Computed values

Q: What does LAK give for interstitial hydrogen in a stack of amorphous HfO2 sandwiched between Ru(0001) electrodes (in the electrode, 3.2 Å from interface 1, 10.5×10¹³ cm⁻²) (remark: one site in one model; only its sign was checked against measurements)?
A: The change in the barrier to electrons at the gate electrode (positive when the effective work function goes up) is 0.00 eV.

Task: estimate the LAK result for interstitial N in a heterostructure of monoclinic HfO2(001) between TaN(001) electrodes (separation of 2.2 Å from the electrode's top atomic plane facing interface 1, areal concentration 7.5×10¹³ cm⁻²) (remark: one site in one model; includes another atom's leaving its site; includes a wider rearrangement of the stack; another form of the defect shifts it differently; only its sign was checked against measurements).
Answer: change in the barrier to electrons at the gate electrode (positive when the effective work function goes up) -0.02 eV